Crystal & Symmetry & Method & Remark & Formation energy [eV per atom] \\
\hline
UCo2Ni2In & Pm & SevenNet-0 (machine-learned potential) & - & -0.17 \\
B$_2$Pd$_3$Yb & P6/mmm & PBEsol & doubtful: two programs disagree under PBEsol & -0.39 \\
Fe$_4$Hf$_3$Nb & P4/mmm & SevenNet-l3i5 (machine-learned potential) & - & -0.33 \\
CsLaSeTe & R3m & r2SCAN & - & -1.93 \\